DFT results

- Ag2CdSiTe4 (I-42m): r2SCAN average volume per atom 31.6 Å3/atom
- (001)-oriented orthorhombic ZrTiCo surface (Pnma, orthorhombic), without spin polarization: r2SCAN γ_surf 2.05 J/m2
- rhombohedral lithium tantalate (LiTaO3) (R-3c, rhombohedral), (01-15)-oriented surface: r2SCAN γ_surf 1.26 J/m2
- (100)-oriented rocksalt cerium monoxide surface: r2SCAN E_vac − EF 2.53 eV
- (111)-oriented cubic TiW3 surface (Fm-3m, cubic): r2SCAN γ_surf 3.34 J/m2
- Cs2LiGa3F12 (R-3m): r2SCAN0 magnetic moment per atom 0.00 Bohr magnetons per atom
- trigonal LiYCu2P2 (P-3m1, trigonal): r2SCAN average volume per atom 14.9 Å3/atom
- trigonal Sc3Hf2N4 (P-3m1, trigonal): rev-vdW-DF2 magnetic moment per atom 0.00 Bohr magnetons per atom